| formula | symmetry | system | functional | remark | result |
|---|---|---|---|---|---|
| MnCa2SbO6 | #12 | strained +1.2% in shear between [001] and [010] | DFT-LDA | not the ground state | largest local spin magnetic moment μ_spin 3.768 μB |
| PtRaCl6 | #166 | +1.5% equibiaxial strain in (0001), other strain components zero | LAK | - | theoretical Eg 2.17 eV |
| hexagonal TaSi2 | - | under uniaxial strain of +2% in the [11-20] direction | HSEsol | - | electronic DOS in a window of about ±0.2 eV centered on the Fermi energy 0.255 states/eV per atom |
| YLu2TaO7 | Cmcm | - | MACE-MPA-0 (machine-learned potential) | - | cell volume per atom 13.0 Å³/atom |
| alpha-Mg2C3 | - | - | HSE06 hybrid DFT | - | theoretical smallest direct gap 3.546 eV; hole effective mass (harmonic mean over directions) 1.171 m_e |
| Ti2VSi3C6 | #156 | pressure: 6 GPa | HSE06 hybrid DFT | - | theoretical Eg 0.00 eV |
| La3Si4Sn2 | #12 | - | PET-OMat-S (machine-learned potential) | without LO-TO splitting | highest phonon wavenumber at q = 0 (without LO–TO splitting) 374 cm⁻¹ |
| VSi | #198 | - | PET-OMAD-S (machine-learned potential) | - | VRH shear modulus G 66.47 GPa; Hill Young's modulus EH 177.3 GPa; elastic tensor component C11 306.2 GPa; elastic tensor component C12 113.9 GPa; elastic tensor component C44 51.70 GPa; ν (Hill average) 0.334 |